formula	space group	functional	atomic volume [Å3/atom]
ordered W₀.₅Mo₀.₅Se₂	C2/m, #12	PBE+D3(BJ)	19.8